Simulation summary

BaAl2O4 (Ama2)
functional: r2SCAN
vibrational free energy (50 K): 77 meV/atom
vibrational free energy (100 K): 75 meV/atom
vibrational free energy (200 K): 64 meV/atom
vibrational free energy (298 K): 47 meV/atom
vibrational free energy (600 K): -39 meV/atom
vibrational free energy (1000 K): -207 meV/atom

KBiSe2 (R-3m, rhombohedral)
functional: r2SCAN+rVV10
vibrational free energy (50 K): 18 meV/atom
vibrational free energy (100 K): 11 meV/atom
vibrational free energy (200 K): -17 meV/atom
vibrational free energy (298 K): -57 meV/atom
vibrational free energy (600 K): -226 meV/atom
vibrational free energy (1000 K): -508 meV/atom

Ag2TeSe2S (Cc, monoclinic)
functional: r2SCAN+rVV10
vibrational free energy (50 K): 20 meV/atom
vibrational free energy (100 K): 12 meV/atom
vibrational free energy (200 K): -17 meV/atom
vibrational free energy (298 K): -59 meV/atom
vibrational free energy (600 K): -229 meV/atom
vibrational free energy (1000 K): -514 meV/atom

SrAlSiN3 (P21)
functional: r2SCAN
vibrational free energy (50 K): 88 meV/atom
vibrational free energy (100 K): 87 meV/atom
vibrational free energy (200 K): 81 meV/atom
vibrational free energy (298 K): 69 meV/atom
vibrational free energy (600 K): 0.0 meV/atom
vibrational free energy (1000 K): -144 meV/atom

magnesium nitride (Mg3N2) (P63/mmc, hexagonal)
functional: r2SCAN
vibrational free energy (50 K): 71 meV/atom
vibrational free energy (100 K): 70 meV/atom
vibrational free energy (200 K): 64 meV/atom
vibrational free energy (298 K): 51 meV/atom
vibrational free energy (600 K): -24 meV/atom
vibrational free energy (1000 K): -179 meV/atom

Ce2N2Se (P-3m1)
functional: r2SCAN
vibrational free energy (50 K): 45 meV/atom
vibrational free energy (100 K): 42 meV/atom
vibrational free energy (200 K): 28 meV/atom
vibrational free energy (298 K): 4 meV/atom
vibrational free energy (600 K): -109 meV/atom
vibrational free energy (1000 K): -317 meV/atom

Cs2Mn3Te4 (Ibam, orthorhombic)
functional: r2SCAN+rVV10
vibrational free energy (50 K): 18 meV/atom
vibrational free energy (100 K): 9 meV/atom
vibrational free energy (200 K): -22 meV/atom
vibrational free energy (298 K): -65 meV/atom
vibrational free energy (600 K): -240 meV/atom
vibrational free energy (1000 K): -533 meV/atom

germanium difluoride (GeF2) (P212121, orthorhombic)
functional: r2SCAN+rVV10
vibrational free energy (50 K): 39 meV/atom
vibrational free energy (100 K): 35 meV/atom
vibrational free energy (200 K): 17 meV/atom
vibrational free energy (298 K): -11 meV/atom
vibrational free energy (600 K): -139 meV/atom
vibrational free energy (1000 K): -366 meV/atom

InAlTe3 (Cc, monoclinic)
functional: r2SCAN+rVV10
vibrational free energy (50 K): 24 meV/atom
vibrational free energy (100 K): 17 meV/atom
vibrational free energy (200 K): -11 meV/atom
vibrational free energy (298 K): -49 meV/atom
vibrational free energy (600 K): -210 meV/atom
vibrational free energy (1000 K): -484 meV/atom

Cs2KRhF6 (Fm-3m, cubic)
functional: r2SCAN
vibrational free energy (50 K): 39 meV/atom
vibrational free energy (100 K): 34 meV/atom
vibrational free energy (200 K): 14 meV/atom
vibrational free energy (298 K): -15 meV/atom
vibrational free energy (600 K): -147 meV/atom
vibrational free energy (1000 K): -380 meV/atom

Cd4Te3S (Pmm2, orthorhombic)
functional: r2SCAN+rVV10
vibrational free energy (50 K): 20 meV/atom
vibrational free energy (100 K): 12 meV/atom
vibrational free energy (200 K): -18 meV/atom
vibrational free energy (298 K): -60 meV/atom
vibrational free energy (600 K): -231 meV/atom
vibrational free energy (1000 K): -518 meV/atom

C4H6O4 (P21/c)
functional: r2SCAN+rVV10
vibrational free energy (50 K): 208 meV/atom
vibrational free energy (100 K): 207 meV/atom
vibrational free energy (200 K): 202 meV/atom
vibrational free energy (298 K): 193 meV/atom
vibrational free energy (600 K): 146 meV/atom
vibrational free energy (1000 K): 48 meV/atom

Cd2Zn2TeSe3 (C2, monoclinic)
functional: r2SCAN+rVV10
vibrational free energy (50 K): 23 meV/atom
vibrational free energy (100 K): 17 meV/atom
vibrational free energy (200 K): -9 meV/atom
vibrational free energy (298 K): -45 meV/atom
vibrational free energy (600 K): -202 meV/atom
vibrational free energy (1000 K): -470 meV/atom

MgSiTeO6 (P-31c, trigonal)
functional: r2SCAN
vibrational free energy (50 K): 87 meV/atom
vibrational free energy (100 K): 87 meV/atom
vibrational free energy (200 K): 82 meV/atom
vibrational free energy (298 K): 71 meV/atom
vibrational free energy (600 K): 8 meV/atom
vibrational free energy (1000 K): -129 meV/atom

BaZrGe2O7 (C2)
functional: r2SCAN
vibrational free energy (50 K): 68 meV/atom
vibrational free energy (100 K): 66 meV/atom
vibrational free energy (200 K): 56 meV/atom
vibrational free energy (298 K): 39 meV/atom
vibrational free energy (600 K): -51 meV/atom
vibrational free energy (1000 K): -224 meV/atom

Pt2GeO6 (C2/m, monoclinic)
functional: r2SCAN+rVV10
vibrational free energy (50 K): 79 meV/atom
vibrational free energy (100 K): 78 meV/atom
vibrational free energy (200 K): 71 meV/atom
vibrational free energy (298 K): 59 meV/atom
vibrational free energy (600 K): -14 meV/atom
vibrational free energy (1000 K): -163 meV/atom

TbNiGa2 (Cmcm)
functional: r2SCAN
vibrational free energy (50 K): 27 meV/atom
vibrational free energy (100 K): 23 meV/atom
vibrational free energy (200 K): 2 meV/atom
vibrational free energy (298 K): -30 meV/atom
vibrational free energy (600 K): -172 meV/atom
vibrational free energy (1000 K): -420 meV/atom

rock-salt cerium mononitride
functional: r2SCAN
vibrational free energy (50 K): 39 meV/atom
vibrational free energy (100 K): 37 meV/atom
vibrational free energy (200 K): 23 meV/atom
vibrational free energy (298 K): -2 meV/atom
vibrational free energy (600 K): -118 meV/atom
vibrational free energy (1000 K): -330 meV/atom

BaB2Se4 (Cc)
functional: r2SCAN+rVV10
vibrational free energy (50 K): 48 meV/atom
vibrational free energy (100 K): 44 meV/atom
vibrational free energy (200 K): 24 meV/atom
vibrational free energy (298 K): -5 meV/atom
vibrational free energy (600 K): -131 meV/atom
vibrational free energy (1000 K): -356 meV/atom

Ti3Pt4Sb4 (I-42m, tetragonal)
functional: r2SCAN
vibrational free energy (50 K): 30 meV/atom
vibrational free energy (100 K): 26 meV/atom
vibrational free energy (200 K): 6 meV/atom
vibrational free energy (298 K): -24 meV/atom
vibrational free energy (600 K): -160 meV/atom
vibrational free energy (1000 K): -400 meV/atom

MnSbSe4 (C2/m)
functional: r2SCAN+rVV10
vibrational free energy (50 K): 26 meV/atom
vibrational free energy (100 K): 22 meV/atom
vibrational free energy (200 K): 0.0 meV/atom
vibrational free energy (298 K): -33 meV/atom
vibrational free energy (600 K): -178 meV/atom
vibrational free energy (1000 K): -430 meV/atom

NiCoFeO4 (Imma, orthorhombic)
functional: r2SCAN+U
vibrational free energy (50 K): 73 meV/atom
vibrational free energy (100 K): 73 meV/atom
vibrational free energy (200 K): 67 meV/atom
vibrational free energy (298 K): 54 meV/atom
vibrational free energy (600 K): -19 meV/atom
vibrational free energy (1000 K): -170 meV/atom

Lu4Zr3O12 (P-1, triclinic)
functional: r2SCAN
vibrational free energy (50 K): 63 meV/atom
vibrational free energy (100 K): 61 meV/atom
vibrational free energy (200 K): 51 meV/atom
vibrational free energy (298 K): 34 meV/atom
vibrational free energy (600 K): -56 meV/atom
vibrational free energy (1000 K): -231 meV/atom

Sr4SnS5 (I4, tetragonal)
functional: r2SCAN+rVV10
vibrational free energy (50 K): 28 meV/atom
vibrational free energy (100 K): 24 meV/atom
vibrational free energy (200 K): 3 meV/atom
vibrational free energy (298 K): -29 meV/atom
vibrational free energy (600 K): -169 meV/atom
vibrational free energy (1000 K): -415 meV/atom

Sr4GeN4 (C2/c, monoclinic)
functional: r2SCAN
vibrational free energy (50 K): 49 meV/atom
vibrational free energy (100 K): 46 meV/atom
vibrational free energy (200 K): 32 meV/atom
vibrational free energy (298 K): 9 meV/atom
vibrational free energy (600 K): -101 meV/atom
vibrational free energy (1000 K): -304 meV/atom

MnGaMoO6 (P42nm, tetragonal)
functional: r2SCAN+U
vibrational free energy (50 K): 75 meV/atom
vibrational free energy (100 K): 75 meV/atom
vibrational free energy (200 K): 69 meV/atom
vibrational free energy (298 K): 56 meV/atom
vibrational free energy (600 K): -16 meV/atom
vibrational free energy (1000 K): -166 meV/atom

MgMnN2 (R-3m)
functional: r2SCAN
vibrational free energy (50 K): 79 meV/atom
vibrational free energy (100 K): 79 meV/atom
vibrational free energy (200 K): 75 meV/atom
vibrational free energy (298 K): 64 meV/atom
vibrational free energy (600 K): -1 meV/atom
vibrational free energy (1000 K): -141 meV/atom

CoVO3 (P-1, triclinic)
functional: r2SCAN+U
vibrational free energy (50 K): 69 meV/atom
vibrational free energy (100 K): 68 meV/atom
vibrational free energy (200 K): 61 meV/atom
vibrational free energy (298 K): 47 meV/atom
vibrational free energy (600 K): -32 meV/atom
vibrational free energy (1000 K): -193 meV/atom

LaNi2Si2 (I4/mmm)
functional: r2SCAN
vibrational free energy (50 K): 37 meV/atom
vibrational free energy (100 K): 34 meV/atom
vibrational free energy (200 K): 17 meV/atom
vibrational free energy (298 K): -9 meV/atom
vibrational free energy (600 K): -132 meV/atom
vibrational free energy (1000 K): -354 meV/atom

Ca3Ni2O7 (Cmc21, orthorhombic)
functional: r2SCAN+U
vibrational free energy (50 K): 61 meV/atom
vibrational free energy (100 K): 59 meV/atom
vibrational free energy (200 K): 51 meV/atom
vibrational free energy (298 K): 35 meV/atom
vibrational free energy (600 K): -52 meV/atom
vibrational free energy (1000 K): -223 meV/atom

Cr2ZrO8 (Pmn21)
functional: r2SCAN
vibrational free energy (50 K): 75 meV/atom
vibrational free energy (100 K): 73 meV/atom
vibrational free energy (200 K): 60 meV/atom
vibrational free energy (298 K): 41 meV/atom
vibrational free energy (600 K): -52 meV/atom
vibrational free energy (1000 K): -230 meV/atom

Cu2Nb8O21 (C2/m, monoclinic)
functional: r2SCAN
vibrational free energy (50 K): 70 meV/atom
vibrational free energy (100 K): 69 meV/atom
vibrational free energy (200 K): 61 meV/atom
vibrational free energy (298 K): 45 meV/atom
vibrational free energy (600 K): -37 meV/atom
vibrational free energy (1000 K): -201 meV/atom